Calculated properties

When interstitial Ru in monoclinic HfO2 (P21/c) (charge -1, spin 1/2, about C1 symmetry, nucleus: Ru with 4 O at 2.04 to 2.28 Å and 5 Hf at 2.59 to 2.76 Å, part of the defect and with the most spin) is calculated with r2SCAN on HSE06 geometries (remark: not checked against measurements; this charge is never the stable one), the e²Qq/h for ¹⁰¹Ru is 197 MHz.
When interstitial Ru in diamond cubic Si (Fd-3m) (charge -1, spin 1/2, about D2d symmetry, nucleus: Ru with 10 Si at 2.44 to 2.73 Å, part of the defect and with the most spin) is calculated with PBEsol on HSE06 geometries (remark: not checked against measurements), the e²Qq/h for ¹⁰¹Ru is -46.8 MHz.
We ran r2SCAN on HSE06 geometries on Ru(In) in bixbyite In2O3 (charge +2, spin 3/2, on the In site with 6 O at a mean 2.18 Å, about S6 symmetry, nucleus: Ru with 6 O at 1.96 to 1.97 Å, part of the defect and with the most spin) (remark: not checked against measurements) and found that its e²Qq/h for ¹⁰¹Ru is 47.2 MHz.